Simulation summary

adlayer of CH3O on the Si termination of Mo5Si3(110), periodic surface cell of 1.01 square nanometres by rev-vdW-DF2 (remark: the surface itself rearranges; may be far too high, as forms that rebuild the surface were set aside) => work function of the adsorbate-covered surface at 12.9 per nm² 2.44 eV, average QTAIM (Bader) charge per adsorbate at 12.9 nm⁻² -0.79 e
C overlayer of adatoms on Al-terminated Al3Ti(110), periodic surface cell of 1.4 square nanometres by rev-vdW-DF2 => work function of the adsorbate-covered surface at 0.7 per nm² 4.31 eV, average QTAIM (Bader) charge per adsorbate at 0.7 nm⁻² -2.43 e
RuSi [Pm-3m, cubic], isolated 1.24 nm thick (110) slab, 6 monolayers by r2SCAN (remark: this method missed its lab check on elements' work functions) => WF 4.96 eV
TiN [Fm-3m, cubic], isolated 4.02 nm thick (100) slab, 19 monolayers by PBEsol on rescaled r2SCAN geometries (remark: this method missed its lab check on elements' work functions) => WF 2.97 eV
cyclopentadienyl (Cp) adlayer on Ir(111), periodic surface cell of 1.03 square nanometres by rev-vdW-DF2 => work function of the adsorbate-covered surface at 3.9 per nm² 3.44 eV, average QTAIM (Bader) charge per adsorbate at 3.9 nm⁻² -0.31 e
RhAl [Pm-3m, cubic], isolated 0.21 nm thick (110) slab, number of atomic layers N = 1 by PBEsol on rescaled r2SCAN geometries (remark: this method missed its lab check on elements' work functions) => WF 5.19 eV
bare Cu(100) following hydrogen adsorption, 11.8 × 10¹⁴ cm⁻² H added, in-plane supercell area: 1.01 nm2 by r2SCAN+rVV10 (remark: this method missed its lab check on level shifts) => work function (WF) 4.79 eV, work function change relative to the unmodified surface 0.19 eV
one Cr atom on free-standing graphene with a divacancy whose 4 rim atoms are alternately substituted by N and O, adsorption site, 70-atom periodic sheet by r2SCAN+rVV10 => work function on the adatom side of the sheet 3.64 eV